DFT results

Compound; System; Theory; Remark; Substitution energy [eV]
h-yttrium indium oxide; Nb-on-In substitution, 1 of 6 replaced; LDA; doubtful: it includes the strain energy of another functional's geometry; -2.13